First-principles data

Crystal; Case; Method; Remark; Sn Bader charge averaged over 2 atoms located 2.1 Å from the center of the defect [e]; Atoms-in-molecules (AIM) charge of one tin atom 2.2 Å from the defect's center [e]; Atoms-in-molecules (AIM) charge of one oxygen atom 2.6 Å from the defect's center [e]; O Bader charge averaged over 8 atoms located 2.9 Å from the center of the defect [e]; O Bader charge averaged over 2 atoms located 3.2 Å from the center of the defect [e]; Atoms-in-molecules (AIM) charge of one oxygen atom 3.5 Å from the defect's center [e]
tetragonal rutile SnO₂; vacancy on the O sublattice complexed with interstitial H (V_{O}–Hᵢ), q = +1; DFT (r2SCAN); the H fills the vacancy; 2.47; 2.47; -1.26; -1.27; -1.27; -1.28